{"compound": "4H-carborundum", "system": "oxygen dopant on a carbon site, lowest-energy configuration for each charge state", "method": "DD-r2SCAN", "remark": "not checked against measurements", "lowest principal value of the elastic dipole tensor for q = +1, E_F = E_VBM (positive = expansive) [eV]": -6.0, "elastic dipole tensor, middle principal component, q = +1, E_F at VBM, positive if the defect expands the lattice [eV]": -0.8, "largest principal value of the elastic dipole tensor in charge state +1 with the Fermi level at the VBM (positive for lattice expansion) [eV]": 12.6}
{"compound": "alpha-quartz SiO2", "space_group": "P3221", "system": "Zr on Si's site, in its lowest form at each charge", "method": "HSE06", "remark": "not checked against measurements", "lowest eigenvalue of the elastic dipole tensor in charge state 0 (positive for lattice expansion) [eV]": -0.3, "second-largest principal component of the elastic dipole tensor for charge state 0 (positive if the defect expands the lattice) [eV]": 4.6, "largest eigenvalue of the defect force-dipole tensor at charge 0 (positive when the defect expands the lattice) [eV]": 9.9}